Calculated properties

compound  system  functional  remark  Zn 2p3/2 BE (vs. E_vac of the adsorbate-free surface, one-point calibration to experiment) [eV]
bare a-InGaZnO4 surface  surface Zn atom (bonded to 3 O, and to Cl of the adsorbate; 1.7 Å below the adsorbate-free surface's top heavy atom) beside intact adsorbed MoO2Cl2, adsorbate coverage of 0.86 per nm²  r²SCAN ΔSCF on r²SCAN+rVV10 geometries  its lab check passed, but had no case like this; one small patch, and a learned potential made the glass; partly dissociated, with a bond stretched by over 18%; its calibration, in a metal, may not carry over; at best metastable, as a reacted form is lower  1027.79